TaO2 (tantalum oxide) (#88) was studied in r2SCAN + spin-orbit coupling (remark: The undoped crystal's own electrons and holes change the coefficient by 10 μV/K or more up to 10¹⁹ per cm³ at 600 K and up to 10²⁰ at 900 K, and the second set's often at heavier doping and lower temperature too. Those values, of which some even have their sign reversed, hang on the gap, and on giving electrons and holes the same relaxation time. r2SCAN usually makes a gap too narrow. HSE06 gives these bands a gap of 1.32 eV; The holes are so heavy that they may hop rather than move in bands, which the calculation assumes), where its undoped electrical conductivity over relaxation time at 600 K equals 0.020 ×10¹⁸ per Ω m s and its undoped electrical conductivity over relaxation time at 900 K equals 0.28 ×10¹⁸ per Ω m s. Electron transport in CdP4 (cadmium phosphide) (#14) was studied in HSE06 + spin-orbit coupling, where its S (300 K, doping 1e+18 cm⁻³) equals -475 uV/K, its S (300 K, doping 1e+19 cm⁻³) equals -281 uV/K, its S (300 K, doping 1e+20 cm⁻³) equals -122 uV/K and its S (300 K, doping 1e+21 cm⁻³) equals -33 uV/K. avogadrite (KBF4) was studied in r2SCAN meta-GGA, where its main Raman peak position equals 772 cm-1, its percentage of the total Raman spectral area in the strongest line equals 56, its Raman scattering efficiency S of the strongest mode equals 10 ×10⁻⁹ per cm per sr, its Raman scattering efficiency dS/dΩ summed over all modes equals 19 ×10⁻⁹ per cm per sr and its isotropic average of the electronic dielectric tensor equals 1.82. Within HSE06 + spin-orbit coupling, electron transport in SnO(SO4) (#15) is found to have a S (600 K, doping 1e+18 cm⁻³) of -520 uV/K, a S (600 K, doping 1e+19 cm⁻³) of -324 uV/K and a S (600 K, doping 1e+20 cm⁻³) of -144 uV/K.